DFT results

Calculations on Zr$_{2}$Ti$_{3}$Nb (#187) with r²SCAN yield an average volume per atom of 19 A^3/atom.